First-principles data

## 4H-silicon carbide (P6_3mc, No. 186), complex of Sc on the Si site and the O interstitial, 4H polytype, charge 0, spin 1/2, on the quasi-cubic site of Si, about Cs symmetry, nucleus: C with 4 Si at 1.88 to 1.89 Å, 2.87 Å from the atom with the most spin, mean of 2 alike
PBEsol on HSE06 geometries results
¹³C isotropic hyperfine parameter a_iso: 17.6 MHz
¹³C anisotropic hyperfine parameter b (A∥ = a + 2b): 4.97 MHz
spin-up minus spin-down electron count in the atom's Voronoi cell: 0.047 electrons

## cubic diamond (carbon), Zn substitutional, charge 0, spin 1, about C2v symmetry, nucleus: C with 4 C at 1.54 to 1.55 Å, 2.53 Å from the atom with the most spin, mean of 2 alike
PBEsol on HSE06 geometries results
¹³C isotropic hyperfine parameter a_iso: 2.34 MHz
¹³C anisotropic hyperfine parameter b (A∥ = a + 2b): -0.51 MHz
spin-up minus spin-down electron count in the atom's Voronoi cell: 0.011 electrons